First-principles data

At the PBEsol level, W3Ru (Pm-3n) shows an E_form of 0.1 eV atom⁻¹.
At the PET-OMat-S (machine-learned potential) level, Pd₂LaMg₂ (I4/mmm) shows a cell volume per atom of 22 Å^3/atom.
At the GAM level, Be₂STe (I4̄2d) shows an orientationally averaged effective hole mass (harmonic average) of 0.588 m_e, a Hill-averaged shear modulus GH of 49.41 GPa, an E_Hill of 118.7 GPa, a c11 of 114.7 GPa and a c12 of 40.24 GPa.
According to PBEsol, AlPd₃Ca₂ (R3̄m) has a lowest Γ-point phonon frequency excluding acoustic modes (imaginary reported as negative) of 89.58 1/cm.
At the HSE06 level, HfSnO₃ (R3m) (ε_biax = -3% in the (0001) plane) shows a theoretical energy gap of 3.7 eV.
According to PBEsol, KScS2 (P-3m1) has a lowest Γ-point phonon frequency excluding acoustic modes (imaginary reported as negative) of 97.99 1/cm, a ⟨ε∞⟩ of 5.772, a direction-averaged lattice contribution to the thermal conductivity at 300 K of 5.536 W m⁻¹ K⁻¹, a κL (⊥ c, 300 K) of 6.658 W m⁻¹ K⁻¹, a κph ∥ c at 300 K of 3.292 W m⁻¹ K⁻¹ and an average lattice thermal conductivity of the isotopically pure crystal at 300 K of 5.579 W m⁻¹ K⁻¹.
According to HSE12s, SnZr₂Mg (P4/mmm) has a theoretical energy gap of 0.0 eV.
According to r2SCAN+D3(BJ)-ATM, Pt₂Cs₄S₂TeSe (Cm) (at 4 GPa) has a ⟨ε∞⟩ of 5.973 and a n∞ (orientational average) of 2.444.